Calculated properties

| formula | case | theory | remark | log10 of the rate constant from the adsorbed state in s⁻¹ at 250 °C |
|---|---|---|---|---|
| pristine (100) surface of TiN | reaction Cu(dmap)2 → C10H23CuN2O2* + H* (by C-H scission, with the H going to the surface's N; Cu(dmap)2 = bis(1-dimethylamino-2-propoxo)copper), surface cell area 1.78 nm², p = 10 Pa | transition-state theory on optB88-vdW//r2SCAN+rVV10 | r2SCAN+rVV10 missed its lab check on sticking probabilities; the adsorbed molecule has a nearly broken bond; with estimated vibrations | -0.6 |
| OH-terminated amorphous SiO2 (4.1 OH nm⁻²) | reaction O-[C3H9Si]* + Mo(MeCp)(CO)2(NO) → O-Mo(CO)2(NO)* + [C3H9Si]MeCp (Mo(MeCp)(CO)2(NO) = dicarbonyl(methylcyclopentadienyl)(nitrosyl)molybdenum) at a full inhibitor layer of (dimethylamino)trimethylsilane (bound by SiMe3(NMe2) + H* → SiC3H9* + C2H7N; 2.8 per nm²), less one molecule per cell,, surface cell area 1.45 nm², p = 10 Pa | transition-state theory on ωB97M-V//r2SCAN+rVV10 | not checked against measurements; a higher saddle may lie on the way; an unconfirmed saddle; one patch of a glass that a learned potential made; the slab has a lower form; with estimated vibrations | -22.5 |
| clean tungsten (110) surface | reaction AlMe2(OiPr) → AlMe(OiPr)* + Me* (AlMe2(OiPr) = isopropoxodimethylaluminium) at a full inhibitor layer of aniline (bound by aniline → C6H6N* + ½ H2; 2.7 per nm²), surface cell area 1.48 nm², p = 10 Pa | transition-state theory on optB88-vdW//r2SCAN+rVV10 | not checked against measurements; an unconfirmed saddle; the inhibitors move aside, over an unknown barrier; the top may be a constrained point on the way into the layer; with estimated vibrations | 0.0 |
| hydroxylated (-111) surface of monoclinic HfO2 with terminal and bridging OH coverages of 2.3 and 2.3 nm⁻², respectively | reaction O-[C3H9Si]* + Ru(EtCp)2 → O-Ru(EtCp)* + [C3H9Si]EtCp (Ru(EtCp)2 = bis(ethylcyclopentadienyl)ruthenium) at a full inhibitor layer of (dimethylamino)trimethylsilane (bound by SiMe3(NMe2) + H* → SiC3H9* + C2H7N; 3.1 per nm²), less one molecule per cell,, surface cell area 1.31 nm², p = 10 Pa | transition-state theory on HSE06-D3(BJ)//r2SCAN+rVV10 | not checked against measurements; from a constrained structure, not a true saddle; the reference layer relaxed to a lower form; with estimated vibrations | -31.9 |
| clean ruthenium (0001) surface | reaction [C7H7N]H* + Ru(EtCp)2 → [C7H7N]Ru(EtCp)* + EtCpH (Ru(EtCp)2 = bis(ethylcyclopentadienyl)ruthenium) at a full inhibitor layer of p-toluidine (bound by toluidine → C7H8N* + ½ H2; 1.9 per nm²), surface cell area 1.57 nm², p = 10 Pa | transition-state theory on optB88-vdW//r2SCAN+rVV10 | not checked against measurements; with estimated vibrations | -11.0 |
| clean copper (111) surface | reaction [C6H4N3]* + Ru(tmm)(CO)3 → [C6H4N3]Ru(tmm)(CO)2* + CO (Ru(tmm)(CO)3 = tricarbonyl(trimethylenemethane)ruthenium) at a full inhibitor layer of benzotriazole (bound by benzotriazole → C6H4N3* + ½ H2; 4.7 per nm²), surface cell area 1.48 nm², p = 10 Pa | transition-state theory on rev-vdW-DF2//r2SCAN+rVV10 | not checked against measurements; from a constrained structure, not a true saddle; with estimated vibrations | -28.4 |